| crystal | symmetry | system | theory | remark | result |
|---|---|---|---|---|---|
| La3LiSiS7 | P63 | P at the S position | r2SCAN, against HSE06's band edges | - | defect's donor level, below the conduction-band bottom 1.99 eV; defect's acceptor level, above the valence-band top 0.96 eV; defect's deepest level, from the nearer band edge 0.96 eV |
| chalcopyrite BeCN2 | I-42d | H interstitial | r2SCAN, against HSE06's band edges | - | defect's donor level, below the conduction-band bottom 1.59 eV; defect's acceptor level, above the valence-band top 3.59 eV; defect's deepest level, from the nearer band edge 1.59 eV; formation energy of interstitial H⁺ at the valence-band top 0.91 eV |
| CuGaGe2P4 | Pc | interstitial H | r2SCAN+rVV10, against HSE06's band edges | - | defect's donor level, below the conduction-band bottom 0.55 eV; defect's acceptor level, above the valence-band top 0.72 eV; defect's deepest level, from the nearer band edge 0.55 eV; formation energy of interstitial H⁺ at the valence-band top 1.24 eV |
| AlHgCuTe3 | C222 | H interstitial | r2SCAN+rVV10, against HSE06's band edges | - | defect's donor level, below the conduction-band bottom 0.78 eV; defect's acceptor level, above the valence-band top 0.44 eV; defect's deepest level, from the nearer band edge 0.44 eV; formation energy of interstitial H⁺ at the valence-band top 1.27 eV |
| Zn3BeTe4 | Pmn21 | interstitial H | r2SCAN+rVV10, against HSE06's band edges | - | defect's donor level, below the conduction-band bottom 1.86 eV; defect's acceptor level, above the valence-band top 0.76 eV; defect's deepest level, from the nearer band edge 0.76 eV; formation energy of interstitial H⁺ at the valence-band top 1.40 eV |
| BaTi5O11 | P21/c | V on Ti's site | r2SCAN, against HSE06's band edges | - | defect's donor level, below the conduction-band bottom 1.69 eV; depth of V's deepest level 1.69 eV; defect's acceptor level, above the valence-band top 3.35 eV |
| La6WO12 | R-3 | Ca on La's site | r2SCAN, against HSE06's band edges | - | defect's donor level, below the conduction-band bottom 3.55 eV; defect's acceptor level, above the valence-band top 1.06 eV; defect's deepest level, from the nearer band edge 1.06 eV |
| monoclinic AlGaO3 | - | vanadium at the Al position | r2SCAN, against HSE06's band edges | - | defect's donor level, below the conduction-band bottom 2.54 eV; defect's deepest level, from the nearer band edge 2.54 eV; defect's acceptor level, above the valence-band top 4.75 eV |
| TaAgS3 | Pnma | H interstitial | a hydrogen-like model (on r2SCAN's band mass) | a hydrogen-like estimate | defect's donor level, below the conduction-band bottom 0.13 eV; defect's deepest level, from the nearer band edge 0.13 eV |
| Ga2Ca2O5 | Ima2 | Fe at the Ga position | r2SCAN, against HSE06's band edges | - | defect's donor level, below the conduction-band bottom 2.55 eV; defect's deepest level, from the nearer band edge 1.47 eV; defect's acceptor level, above the valence-band top 3.44 eV |
| LBO (LiB3O5) | - | H interstitial | r2SCAN, against HSE06's band edges | - | defect's donor level, below the conduction-band bottom 4.11 eV; defect's acceptor level, above the valence-band top 4.24 eV; defect's deepest level, from the nearer band edge 4.11 eV; formation energy of interstitial H⁺ at the valence-band top, from H2 gas -2.05 eV |
| Cu2BeSiTe4 | Pc | interstitial H | r2SCAN+rVV10, against HSE06's band edges | - | defect's donor level, below the conduction-band bottom 1.05 eV; defect's acceptor level, above the valence-band top 0.26 eV; defect's deepest level, from the nearer band edge 0.26 eV; formation energy of interstitial H⁺ at the valence-band top 1.57 eV |
| BeAg2GeS4 | Pmn21 | P at the S position | r2SCAN, against HSE06's band edges | - | defect's donor level, below the conduction-band bottom 1.64 eV; dopant acceptor level above the valence-band top 1.44 eV; defect's deepest level, from the nearer band edge 0.66 eV |
| TaTeI3 | C2/c | H interstitial | r2SCAN+rVV10, against HSE06's band edges | relaxed again to a b axis 10% shorter than its try's | defect's donor level, below the conduction-band bottom 1.07 eV; defect's acceptor level, above the valence-band top 0.82 eV; defect's deepest level, from the nearer band edge 0.69 eV; formation energy of interstitial H⁺ at the valence-band top 1.04 eV |
| Al4GeO8 | P21/c | Cl interstitial | r2SCAN, against HSE06's band edges | - | defect's donor level, below the conduction-band bottom 2.29 eV; defect's acceptor level, above the valence-band top 4.15 eV; defect's deepest level, from the nearer band edge 2.29 eV |
| B9C2N9 | R3m | H interstitial | r2SCAN, against HSE06's band edges | - | defect's donor level, below the conduction-band bottom 1.63 eV; defect's acceptor level, above the valence-band top 3.43 eV; defect's deepest level, from the nearer band edge 1.63 eV; formation energy of interstitial H⁺ at the valence-band top 1.27 eV |
| InAl3N4 | Cm | interstitial Cu | a hydrogen-like model (on r2SCAN's band mass) | a hydrogen-like estimate | defect's donor level, below the conduction-band bottom 0.04 eV; defect's deepest level, from the nearer band edge 0.04 eV |
| AlHf2TaO8 | P2 | interstitial Ni | r2SCAN, against HSE06's band edges | - | defect's donor level, below the conduction-band bottom 1.01 eV; defect's deepest level, from the nearer band edge 1.92 eV |
| ordered Hf0.5Zr0.5OS | P21 | P at the S position | r2SCAN, against HSE06's band edges | - | defect's donor level, below the conduction-band bottom 2.49 eV; defect's acceptor level, above the valence-band top 1.24 eV; peak of the defect's emission 1.94 eV; defect's classical barrier to capture 2.05 eV |
| WMg3O6 | R-3 | Cl interstitial | r2SCAN, against HSE06's band edges | - | defect's donor level, below the conduction-band bottom 2.34 eV; defect's deepest level, from the nearer band edge 2.34 eV; defect's acceptor level, above the valence-band top 2.48 eV |
| HfAg3NaTe4 | P-43m | H interstitial | r2SCAN, against HSE06's band edges | - | defect's donor level, below the conduction-band bottom 1.64 eV; defect's acceptor level, above the valence-band top 0.99 eV; defect's deepest level, from the nearer band edge 0.99 eV; formation energy of interstitial H⁺ at the valence-band top 1.26 eV |
| tuite (Ca3P2O8) | - | Au interstitial | r2SCAN, against HSE06's band edges | - | defect's donor level, below the conduction-band bottom 2.87 eV; defect's acceptor level, above the valence-band top 4.61 eV; defect's deepest level, from the nearer band edge 2.87 eV |
| ordered AgAlSn1.5Ge0.5S4 | P21 | In at the Sn position | r2SCAN+rVV10, against HSE06's band edges | - | defect's donor level, below the conduction-band bottom 1.53 eV; defect's acceptor level, above the valence-band top 1.05 eV |
| BeSiN2 | Pca21 | Cu interstitial | r2SCAN, against HSE06's band edges | - | defect's donor level, below the conduction-band bottom 0.66 eV; defect's deepest level, from the nearer band edge 2.04 eV; defect's acceptor level, above the valence-band top 5.37 eV |